Task: estimate the r2SCAN+D3(BJ)-ATM result for a neutral Zr-on-Hf antisite in Hf3Zr7Ga3Sb3 (P-62m) (32-atom cell, from the pure elements).
Answer: formation enthalpy -0.34 eV

Q: What does r2SCAN give for a Ni substitutional on Mn (Ni(Mn)) (site 1 of 2) in YScMn₂CSi₂ (Cm) (1 in 8)?
A: The substitution energy is -0.26 eV.

Q: What does PBEsol give for Na2TlAs (P21/m)?
A: The Voigt–Reuss–Hill shear modulus is 11.89 GPa, the Young's modulus (Voigt–Reuss–Hill average) is 30.05 GPa, the Hill-averaged Poisson ratio is 0.264, the isotropic aggregate VP is 2.646 km s⁻¹, the vt (polycrystal) is 1.498 km s⁻¹ and the Debye characteristic temperature from elastic data is 168.5 K.

Task: estimate the HSE06 result for the (001) facet of KMnF₃ (P2₁/m) (8.8 Å film) (remark: not the ground state).
Answer: net magnetization 1.00 μB per atom